Calculated properties

DFT-PBEsol predicts that PdNi3Si4 (Pm) has a minimum distance from Pd to its nearest neighbors of 2.357 Å and a maximum distance from Pd to its first-shell neighbors of 2.736 Å. DFT (LDA) gives CrPdOSe (Pm) a minimum distance from Pd to its nearest neighbors of 2.039 Å and a maximum distance from Pd to its first-shell neighbors of 2.039 Å. DFT-PBEsol gives IrPt2PdSi4 (Pm) a minimum distance from Pd to its nearest neighbors of 2.396 Å and a maximum distance from Pd to its first-shell neighbors of 2.913 Å. DFT-PBE gives PtPdNi2Si4 (Pm) a minimum distance from Pd to its nearest neighbors of 2.357 Å and a maximum distance from Pd to its first-shell neighbors of 2.824 Å. DFT-PBEsol predicts that Pt3PdSi4 (Pm) has a minimum distance from Pd to its nearest neighbors of 2.426 Å and a maximum distance from Pd to its first-shell neighbors of 2.887 Å. DFT-PBEsol gives PtPdSe4 (P2_1/c) a minimum distance from Pd to its nearest neighbors of 2.435 Å and a maximum distance from Pd to its first-shell neighbors of 2.448 Å. DFT-PBE gives PtPd2NiGe4 (Pm) a minimum distance from Pd to its nearest neighbors of 2.439 Å and a maximum distance from Pd to its first-shell neighbors of 2.996 Å. DFT-PBEsol predicts that MnFe2PdNi2 (Cm) has a minimum distance from Pd to its nearest neighbors of 2.546 Å and a maximum distance from Pd to its first-shell neighbors of 2.607 Å. DFT-PBE predicts that CaHfPd4P4 (C2/m) has a minimum distance from Pd to its nearest neighbors of 2.329 Å and a maximum distance from Pd to its first-shell neighbors of 3.052 Å. DFT-PBE gives Co3PdTe4 (P2/m) (remark: doubtful) a minimum distance from Pd to its nearest neighbors of 2.709 Å and a maximum distance from Pd to its first-shell neighbors of 2.801 Å. DFT-PBEsol gives PdNi7 (P2/m) a minimum distance from Pd to its nearest neighbors of 2.494 Å and a maximum distance from Pd to its first-shell neighbors of 2.556 Å. DFT-PBEsol gives ordered PdGe0.5Si0.5 (P2_1) a minimum distance from Pd to its nearest neighbors of 2.426 Å and a maximum distance from Pd to its first-shell neighbors of 3.189 Å. DFT-PBE predicts that Li2Pd2PtSN8 (C2/m) has a minimum distance from Pd to its nearest neighbors of 2.049 Å and a maximum distance from Pd to its first-shell neighbors of 2.090 Å.